| Crystal | Symmetry | Method | Result |
|---|---|---|---|
| Ba$_{4}$SnSb | I4$_{1}$/amd, No. 141 | r2SCAN meta-GGA | 5p orbital population per Ba atom (occupied states) 6.0; DOS-weighted average of E − E$_{F}$ over occupied Ba 5p states -14.72 eV; 5s orbital population per Sn atom (occupied states) 1.7; DOS-weighted average of E − E$_{F}$ over occupied Sn 5s states -6.65 eV; 5p orbital population per Sn atom (occupied states) 4.4; DOS-weighted average of E − E$_{F}$ over occupied Sn 5p states -1.24 eV |
| Mn$_{3}$InI$_{8}$ | R-3m, No. 166 | r2SCAN+U+rVV10 | formation energy from the elements -0.75 eV per atom |
| ZrTi2Ni2Pd2As4 | Pm | r2SCAN meta-GGA | ρλ along the worst axis 236 ×10⁻¹⁶ Ω m² |
| ZrCu$_{3}$Al$_{2}$ | P6/mmm, No. 191 | r2SCAN meta-GGA | site-resolved magnetic moment (Zr) 0.26 μB |